First-principles data

HSE06 on r2SCAN+rVV10 geometries predicts that a T-phase (P42/nmc) HfO2 (001) film with 6 layers of metal ions and vacuum on both sides (Miller indices based on a 3.6 × 3.6 × 5.2 Å unit cell, relaxed in-plane lattice constants, areas taken before relaxation, unpassivated) (remark: not checked against measurements) has an energy of the parent bulk crystal relative to the bulk monoclinic (P21/c) phase of 154.7 meV per cation.